Computed values

## triclinic H₁₂CuPbN₂O₆ (P1̄)
SevenNet-0+D3(BJ) (machine-learned potential) results
G_VRH: 13.35 GPa
aggregate Young's modulus Y (VRH): 35.70 GPa
Poisson's ratio (Hill): 0.337

## Al8P7N (R3m)
MACE-MPA-0 (machine-learned potential) results
G_VRH: 35.48 GPa
aggregate Young's modulus Y (VRH): 94.92 GPa
stiffness matrix element C11: 141.8 GPa
stiffness matrix element C12: 84.23 GPa
stiffness matrix element C13: 59.40 GPa
stiffness matrix element C33: 189.9 GPa